## SiHCl3* → SiCl3* + H* on I-precovered, Si-terminated tetragonal MoSi2(112) (5.6 I/nm²), 1.24 nm² surface supercell
harmonic transition-state theory on optB88-vdW//rev-vdW-DF2 results
remark: the same calculation in rev-vdW-DF2 missed its lab check on clean surfaces' barriers; the surface itself rearranges; the barrier may be too high, as the path starts above the reactants' lowest state; the layer rearranges into a higher form than its reference, and a lower one may exist; the search may have missed a lower arrangement of the layer; may be too fast, as any rise to the separated fragments isn't counted
log₁₀ of the forward rate constant kf (s⁻¹) at 200 °C: -10.8
log₁₀ of the forward rate constant kf (s⁻¹) at 300 °C: -6.8
log₁₀ of the forward rate constant kf (s⁻¹) at 400 °C: -3.9

## amorphous InGaZnO4 (cooled at 3 K/ps), nearest metal to an H on metal at an O vacancy holding one H (charge -1; with two electrons trapped on metals)
HSE06 ΔSCF on r2SCAN geometries results
remark: not checked against measurements; a learned potential made the glass; without the cell's charged background, about 0.2 eV higher per unit of positive charge; most sites may ionize in a larger cell; some sites include a lasting rearrangement of the glass; most sites are probably less stable than at charge +1
mean Ga 2p core-level binding-energy shift over 7 Ga sites (relative to the Ga mean in the defect-free film): -0.20 eV
minimum Ga 2p core-level binding-energy shift over 7 Ga sites (relative to the Ga mean in the defect-free film): -0.69 eV
Eb(Ga 2p, highest of 7 Ga sites) − Eb(Ga 2p, defect-free film mean): 0.18 eV

## MgZnO2 (Pmc21) with Cl on 1.56% of the O sites (6.6×10²⁰ cm⁻³), ordered alloy, periodic array of neutral dopants, site beside 2 Mg and 2 Zn, at the undoped r2SCAN lattice, site symmetry m, no spin-orbit coupling
r2SCAN meta-GGA results
remark: the same calculation in HSE06 missed its lab check; another form is close in energy, and other methods may prefer it
increase in the optical gap ΔEg,opt (undoped host, rigid bands, equal electron density): 0.760 eV
electron effective mass from the plasma frequency (undoped host, rigid bands, same n): 0.439 m0
unscreened plasma frequency ħω_p (rigid-band model of the undoped host, same electron density): 1.44 eV

## ionization of [Au(C5H7O2)(H2O)3]²⁺ in water to H⁺ and the conjugate base [Au(C5H7O2)(OH)(H2O)2]⁺, ligand, in any protonation state: acetylacetonate
ωB97M-V/SMD//B3LYP-D4 with no outer waters and a literature proton hydration energy results
remark: this method missed its lab check; the method's mean absolute error on like measurements is 4.1 log units; a structure keeps a stray imaginary mode
pKa (25 °C): -10.3
ΔG° of reaction at 25 °C: -58.8 kJ mol⁻¹

## α-cristobalite SiO2(101) with 4.9 single silanols per nm², loss peak (mostly the antisymmetric deformation of CH3 bonded to C) in the infrared difference spectrum (after less before, reacting groups only, field normal to the surface, 20 cm-1 line width) of the step O-Ru(EtCp)* + N2H4 → O-Ru(NHNH2)* + EtCpH (earlier: Ru(EtCp)(dmpd) binds at O-H and loses dmpd as Hdmpd; dmpd = 2,4-dimethylpentadienyl), 1.6 nm² cell
r2SCAN+rVV10 results
remark: not checked against measurements; the product may have lower forms
IR band strength lost per cell, taken as that of one line with the same peak amplitude: 5.6 km/mol

## aqueous cleavage of the Si-Si bond of Si(OH)-Si at a corner of a ten-atom cage cut from silicon and capped with H, as on a (111) face (a cluster model of silicon) by water (helped by H3PO4), with 3 extra explicit water molecules and 1 M etchant, via an associative route
LC-ωPBE-D3(BJ)/SMD//B3LYP-D4 results
remark: this method missed its lab check; no saddle was found, so a constrained structure stands in for it; in ωB97M-V/SMD it lies below a neighboring minimum, so is no barrier from that side
Gibbs free energy of TS2 (Si–Si bond cleavage) relative to the separated reactants at 25 °C: 112.1 kJ mol⁻¹

## zinc-blende Ge0.5Si0.5 (F-43m, no. 216), Cr_i center, ordered structure, charge state +1, 5 unpaired electrons
HSE06 (partly with r2SCAN force constants) + T-matrix results
remark: not checked against measurements; leaves out scattering by the defect's spin or reorientation; the real, disordered material conducts heat much less well
lowest phonon scattering resonance frequency (sharp or broad) from phase-shift analysis: 4.7 THz

## MIM capacitor with TiN(001) electrodes, amorphous HfO2 and amorphous SiO2 dielectrics and 1.7 added O per nm², Ti atom (bonded to 6 N at 2.05 to 2.13 Å; 3.1 Å from the defect's centre; 2.1 Å into the electrode from the electrode's outer plane against the amorphous HfO2) at interstitial H (1.0 Å outside the electrode's outer plane against the amorphous HfO2) in a stack
PBEsol ΔSCF on r2SCAN geometries results
remark: atoms' shifts narrowly missed their lab check; one small model of the interface; the stack has a lower, rebuilt form
defect-induced shift in the Ti 2p binding energy of the same atom: 0.10 eV
initial-state term of ΔEB(Ti 2p) relative to the same atom in the defect-free model: 0.20 eV
final-state relaxation contribution to the Ti 2p BE shift vs. the same atom with no defect: -0.10 eV

## amorphous In-Ga-O with In:Ga = 1:1, Ga atom (bonded to 4 O at 1.80 to 1.87 Å), defect-free, melt-quenched sample 7
r2SCAN meta-GGA results
remark: such values missed their lab check; a learned potential made the glass
⁷¹Ga QCC (C_Q): -19.2 MHz
EFG asymmetry parameter η: 0.66

## chlorinated α-Al2O3(0001), with 5.1 terminal Cl and 5.1 bridging OH per nm², Si atom (in C4H13N2Si; bonded to H and 2 N, and to O of the surface) of the adsorbed product of the step O-H* + SiH(NMe2)3 → O-SiH(NMe2)2* + HNMe2, coverage 0.73 per nm²
r2SCAN on r2SCAN+rVV10 geometries results
remark: the product may have lower forms
initial-state Bader charge of Si (no core hole): 2.97 e
Q_Bader of Si (final state, incl. core-hole charge): 2.69 e
Bader electrons gained by the adsorbate upon core-hole creation (overestimates the charge transfer): 0.30

## t-HfO2, Ir_Hf center, at the chemical-potential limit giving the lowest formation energy, Δμ(Ir) = -0.66 eV, Δμ(Hf) = -9.07 eV (elemental references)
r2SCAN with HSE06 band edges results
remark: not checked against measurements
charge-state +6 formation energy (EF at the VB maximum): -7.33 eV
charge-state +4 formation energy (EF at the VB maximum): -4.55 eV
charge-state +3 formation energy (EF at the VB maximum): -2.80 eV
charge-state +2 formation energy (EF at the VB maximum): -1.82 eV
charge-state +1 formation energy (EF at the VB maximum): 0.01 eV
charge-state 0 formation energy (EF at the VB maximum): 2.23 eV

## wurtzite AlN (P63mc), Ge on Al's site next to Mg on Al's site, charge +1, spin 1/2, about Cs symmetry, nucleus: N with 3 Al at 1.91 Å and 1 Mg at 2.20 Å, with the most spin
PBEsol on HSE06 geometries results
¹⁴N Fermi contact hyperfine constant: 8.42 MHz
dipolar hyperfine coupling T of ¹⁴N (A∥ = A_iso + 2T): 17.7 MHz
CQ(¹⁴N): 2.78 MHz
net spin within the atom's Voronoi cell: 0.381 electrons

## 4H-SiC, nearest-neighbor P_C–Ti_Si pair, minimum-energy configuration at every charge state
DD-r2SCAN results
remark: not checked against measurements
relaxation volume of the defect with charge 0: 16.9 Å^3
formation energy sensitivity to equibiaxial tensile strain in the (001) plane for the defect with charge 0, ∂E_form/∂ε: -581 meV/%
dE_f/dε for uniaxial stress ∥ [100] (ε > 0 in tension, q = 0, min. over orientations): -237 meV/%
rate of change of the formation energy with uniaxial-stress tensile strain along [100], q = 0, highest value over orientations: -220 meV/%

## bare (001) surface of monoclinic ZrO2, surface Zr atom (bonded to 6 O; 0.9 Å below the adsorbate-free surface's top heavy atom) beside reacted SiMe3Cl (split into C3H9Si (on O) and Cl (on Zr)), θ = 0.93 nm⁻²
HSE06 ΔSCF on r2SCAN+rVV10 geometries results
remark: its lab check passed, but had no case like this; the surface is metastable, as it has a lower form; its calibration, in a metal, may not carry over; other products may be lower; less sure for a transition metal in a compound
Zr 3d5/2 binding energy (referenced to the vacuum level of the adsorbate-free surface, calibrated to one measured line): 187.29 eV

## reaction Si(CH3)3(OCH(CH2N(CH3)2)(CH3))* → dmap* + Si(CH3)3* on Ni(111), dmap: 1-dimethylamino-2-propoxide
harmonic transition-state theory on RPBE//rev-vdW-DF2 results
remark: the reactant is unbound in this method, so this means little
log₁₀ of the forward rate constant kf (s⁻¹) at 200 °C: -11.5
log₁₀ of the forward rate constant kf (s⁻¹) at 300 °C: -7.5
log₁₀ of the forward rate constant kf (s⁻¹) at 400 °C: -4.7

## OH⁻-mediated In–As bond scission in the InAs model cluster In(OH)2(H2O)-AsH2 in water, 1 M etchant, +2 explicit H2O, hydrolytic cleavage
ωB97M-V/C-PCM//B3LYP-D4 results
remark: this method missed its lab check; no saddle was found, so a constrained structure stands in for it; includes the metal's uptake of water; the metal may hold too few waters
free energy of TS1 (forming In-O, breaking In-As) relative to isolated reactants at 25 °C: 35.5 kJ mol⁻¹

## Si vacancy in the terminating Si layer of C11b WSi2(101), ideal bulk truncation, energetically most favorable termination
PBEsol + transition-state theory with r2SCAN vibrations results
remark: the same calculation in r2SCAN missed its lab check on pure metals' adatoms; this ideal face wouldn't be stable in equilibrium
log10 of the defect diffusion coefficient in cm²/s at 300 °C perpendicular to [010]: -14.6

## Y-doped polar orthorhombic Hf0.75Zr0.25O2 (Pca2₁) with Y on 12.5% of cation sites and charge-compensating vacancies on 3.12% of O sites, relaxed lattice parameters and positions (zero stress), one Hf21Zr7Y4O62 SQS, no configurational averaging
r2SCAN+rVV10 results
direction-averaged clamped-strain static permittivity: 22.8
κ along the long axis a (static, fixed strain): 19.7
static dielectric constant along b at fixed strain: 22.9
static dielectric constant along the polar c axis at fixed strain: 25.9

## amorphous In-Zn-O with In:Zn = 1:2, Zn atom (bonded to 4 O; to 5 O without the defect; 3.21 Å from the defect) at interstitial H (charge -1; as H on metal; nearest metals Zn at 1.6 Å, In at 1.9 Å, Zn at 2.1 Å, Zn at 2.6 Å and Zn at 3.2 Å)
r2SCAN meta-GGA results
remark: such values missed their lab check; a learned potential made the glass; usually not the lowest form at this charge
⁶⁷Zn quadrupolar coupling constant C_Q: 29.2 MHz
EFG asymmetry parameter η: 0.14

## hexagonal Al1 N1 Ti2 (P63/mmc, no. 194), B hopping between interstitial positions, highest saddle point for diffusion in the (001) plane, B coordinated by 3 Al and 2 Ti
r2SCAN meta-GGA results
Bader charge on B: -2.30 e
QTAIM atomic basin volume of B: 18.3 Å^3

## step H2* + I* → HI* + H* on Si-terminated HfSi(210) with axes ordered b < c < a
harmonic transition-state theory on optB88-vdW//rev-vdW-DF2 results
remark: the same calculation in rev-vdW-DF2 missed its lab check on barriers
log10 of the forward rate constant in s⁻¹ at 200 °C, per site at unit coverages: -2.7
log10 of the forward rate constant in s⁻¹ at 300 °C, per site at unit coverages: -0.1
log10 of the forward rate constant in s⁻¹ at 400 °C, per site at unit coverages: 1.7
log10 of the reverse rate coefficient in s⁻¹ per surface site at 300 °C, for unit coverages of the reacting species: 11.0

## bare W(110), ordered monolayer of the thiol C6HF5S (R-SH → RS* + ½ H2, R = pentafluorophenyl), 4.04 molecules per nm², 2 per cell
BEEF-vdW on rev-vdW-DF2 geometries results
remark: this kind of calculation missed its lab check; such changes were mostly too negative
coating-induced work function change: 0.11 eV

## clean Rh(111), band of the symmetric C-H stretch of CH3 bonded to Al and Rh (one mode per cell) at the reacting site before the step Cl* + AlMe2* → AlMe2Cl (earlier: AlMe2Cl monomer dissociates at its bond to Cl), 1.0 nm² supercell
r2SCAN+rVV10 results
remark: such values missed their lab check in r2SCAN+rVV10
harmonic vibrational frequency: 2948 cm⁻¹
ν_anh (Morse estimate): 2804 cm⁻¹
harmonic frequency with H replaced by D: 2113 cm⁻¹

## SiH3N(CH3)2* → SiH2N(CH3)2* + H* on Br-precovered, Si-terminated TaSi2(10-12) (7.9 Br/nm²), 1.53 nm² surface supercell
optB88-vdW//rev-vdW-DF2 results
remark: the same calculation in rev-vdW-DF2 missed its lab check on clean surfaces' barriers; the surface itself rearranges; an adsorbed state may be short-lived; it may split as it lands; the layer has a lower arrangement that the search missed; the layer rearranges into a higher form than its reference, and a lower one may exist; may include a further rebuilding of the surface
Ea from the adsorbed reactant: 1.53 eV

## CuAlP2S6 monolayer with the CuInP2S6 prototype structure, uniform polarization reversal at fixed lattice, starting with the dipole pointing up, s is the path length over all atoms
r2SCAN+rVV10 results
remark: not checked against measurements
mobile-ion displacement above the layer middle at s = 0.26 Å: 1.00 Å
mobile-ion displacement above the layer middle at s = 0.52 Å: 0.75 Å
mobile-ion displacement above the layer middle at s = 0.78 Å: 0.50 Å
mobile-ion displacement above the layer middle at s = 1.02 Å: 0.27 Å
mobile-ion displacement above the layer middle at s = 1.3 Å: 0.00 Å

## distorted form of the adsorbate-free c-TaN(100) surface, C atom (bonded to 2 H and 2 C; 2.7 Å above the adsorbate-free surface's top heavy atom) of intact adsorbed BuSH, θ = 0.65 nm⁻²
RPBE ΔSCF on r2SCAN+rVV10 geometries results
remark: not checked against measurements; the thin slab distorts; the surface is metastable, as it has a lower form; the slab is probably too thin, so it may be 0.4 eV off; the hole is probably overscreened in this small cell
core-level C 1s binding-energy shift (relative to C bonded to 2 H and 2 C in gaseous BuSH, 1.52 and 1.53 Å from its heavy neighbours, after adding the adsorbate-free surface's work function): -1.39 eV

## clean Ta(110), Si atom (in C3H9Si; bonded to 3 C, and to 3 Ta of the surface) of reacted SiMe3Cl (split into C3H9Si (on Ta) and Cl (on Ta)), θ = 0.81 nm⁻²
r2SCAN ΔSCF on r2SCAN+rVV10 geometries results
remark: not checked against measurements; other products may be lower
work-function-corrected Si 2p3/2 BE shift (adsorbate-free surface Φ added) relative to Si bonded to 3 C and Cl in gas-phase TMSCl: -2.26 eV
initial-state part of the Si 2p3/2 shift (relative to Si bonded to 3 C and Cl in gaseous SiMe3Cl, after adding the adsorbate-free surface's work function): 0.54 eV
final-state (screening) part of the Si 2p3/2 shift (relative to Si bonded to 3 C and Cl in gaseous SiMe3Cl, after adding the adsorbate-free surface's work function): -2.80 eV

## wurtzite GaN (P63mc, no. 186), nearest-neighbor As_N–Fe_Ga pair, charge -1, spin 2, about C1 symmetry, nucleus: Ga with 4 N at 1.90 to 1.96 Å, 3.26 Å from the atom with the most spin
r2SCAN on HSE06 geometries results
⁶⁹Ga quadrupole coupling constant: -13.7 MHz
net spin within the atom's Voronoi cell: 0.007 electrons

## amorphous In-Ga-Zn-O (In:Ga:Zn = 1:3:6), O atom (bonded to 2 Ga and 2 Zn; to 2 Ga and 1 Zn without the defect; 3.19 Å from the defect) at interstitial H (charge +1; as a hydroxyl; nearest metals Ga at 2.4 Å, Ga at 2.5 Å, Zn at 2.6 Å, Zn at 2.7 Å and Ga at 2.9 Å)
LAK on r2SCAN geometries results
remark: such values missed their lab check; a learned potential made the glass
¹⁷O NMR quadrupolar coupling parameter C_Q: -2.99 MHz

## B-Nb2O5 (C2/c, no. 15), Ag_i center
DD-RSH-CAM results
remark: a further charge may be stable; a lower state may be missing; this method missed its lab check
most positive stable charge state: 5 e
lowest thermodynamically stable charge state: 0.00 e

## Mo2C (Pbcn), interstitial Mn
PBEsol on r2SCAN geometries results
remark: not checked against measurements
Mn defect formation energy (reference: elemental bulk Mn): 3.78 eV

## gaseous Si(OH)2(OMe), name: dihydroxo(methoxo)silicon
G0W0@ωB97X-D3(BJ)//ωB97X-D3(BJ) results
remark: not checked against measurements
binding energy of occupied level 1, counted from the highest, with levels of like energy grouped: 8.2 eV
binding energy of occupied level 2, counted from the highest, with levels of like energy grouped: 11.3 eV
binding energy of occupied level 3, counted from the highest, with levels of like energy grouped: 11.5 eV
binding energy of occupied level 4, counted from the highest, with levels of like energy grouped: 12.1 eV
binding energy of occupied level 5, counted from the highest, with levels of like energy grouped: 12.5 eV
binding energy of occupied level 6, counted from the highest, with levels of like energy grouped: 12.8 eV